First-principles data

Ga6WTa (C2/m, monoclinic) by LDA -> density of electronic states g(E) within roughly 0.2 eV on either side of the Fermi level 0.461 states/eV per atom
Al2Ga3SbAs4 (R3m, rhombohedral) by GFN1-xTB (tight binding) -> V/N 24 A^3/atom
Al5PAs4 (Cm, monoclinic) by PET-OMat-S+D3(BJ) (machine-learned potential) -> formation energy from the elements -0.4 eV per atom
MgZn5O6 (Cm), -2.4% biaxial strain in the (001) plane by PBE -> a 16.65 Å, unit-cell edge length b 3.215 Å, unit-cell edge length c 5.397 Å, mass per unit volume 5.140 g/cm³, average nearest-neighbor distance 1.979 Å, d_min(Zn–first shell) 1.982 Å
AlN (F-43m), +2% biaxial strain in the (111) plane by PBE+D3(BJ)-ATM -> theoretical bandgap 3.1 eV [experiment: unstrained AlN (zincblende, F-43m): band gap 5.4 eV (indirect)]
LaBiGa2O6 (I-42m) by SevenNet-l3i5 (machine-learned potential) (remark: without LO-TO splitting) -> top zone-centre optical mode 666 cm^-1
SnSi3 (Pmma) by LDA -> density of electronic states g(E) within roughly 0.2 eV on either side of the Fermi level 0.157 states/eV per atom
YNi2P2 (I4/mmm) by PBEsol (remark: without LO-TO splitting) -> top zone-centre optical mode 406 cm^-1
Ti3TaO8 (C222, orthorhombic) by SevenNet-0 (machine-learned potential) -> arithmetic mean of the Voigt and Reuss shear moduli 39.80 GPa, VRH Young's modulus 110.1 GPa
Ni3Pd3CoMn (P4mm, tetragonal), +1% axial strain in the [001] direction by PBE -> a 3.741 Å, unit-cell edge length c 7.456 Å, mass per unit volume 9.693 g/cm³, average nearest-neighbor distance 2.572 Å, d_min(Ni–first shell) 2.536 Å, maximum first-shell bond length around nickel 2.691 Å
GaIn4Sb5 (Imm2, orthorhombic), +2.4% axial strain in the [001] direction by PBE -> V/N 35 A^3/atom
SnAgIn2 (P4/mmm, tetragonal) by WC -> theoretical bandgap 0.0 eV
BiTi8O7 (Cmmm, orthorhombic) by PBE -> net magnetic moment μ 0.0 Bohr magnetons per atom
HfTe2I2, nanosheet by r²SCAN -> IP 5.5 eV
chalcopyrite CdSiAs2 by optB88-vdW -> lowest zone-center optical phonon frequency (negative if imaginary) 40.22 cm^-1
Ga3InSe4 (P3m1, trigonal) by PBE+D3(BJ) -> hole effective mass (harmonic mean over directions) 0.169 m_0
AlHfC2 (R-3m, rhombohedral) by PBE -> V/N 11 A^3/atom
NbInPb2O6 (Pmm2, orthorhombic) by PBE -> conduction-band effective mass 0.45 m_0
NiIr5Ta2Ti2 (P4mm, tetragonal) by PBEsol -> formation energy from the elements -0.5 eV per atom
K2TaBiO6 (P4/mmm) by LDA -> theoretical bandgap 0.0 eV
CSi3 (P3m1, trigonal), +1% biaxial strain parallel to (0001) by GFN1-xTB (tight binding) -> density of electronic states g(E) within roughly 0.2 eV on either side of the Fermi level 0.118 states/eV per atom, strain energy 2.053 meV/atom, average in-plane stress (σxx + σyy)/2 (tensile > 0) 2.125 GPa
delafossite CuInO2 (R-3m), +1% biaxial strain in the (10-10) plane by LDA -> conduction-band effective mass 0.45 m_0
MgPbSSe (R3m, rhombohedral) by SevenNet-l3i5 (machine-learned potential) -> B0 53 GPa
Zn2CdS2Se (P3m1, trigonal) by HSE06@PBE -> theoretical direct gap Eg,dir 1.629 eV